Calculated properties

| Formula | Space group | Theory | Mean atomic volume [Å³/atom] |
|---|---|---|---|
| AgCuIn<sub>4</sub> | P4/mmm | HSE06 | 23 |